Simulation summary

* Na$_2$Li$_4$S$_3$ (I4/mmm): HSE06 calculated direct band gap 4.47 eV
* sodium orthovanadate (P$\bar{4}$2$_1$c): r2SCAN high-frequency relative permittivity 2.72, wavenumber of the softest optical phonon 35 cm-1, maximum phonon frequency ω$_{max}$ at Γ (with NAC) 922 cm-1, polar coupling factor 1/ε(∞) − 1/ε(0) 0.236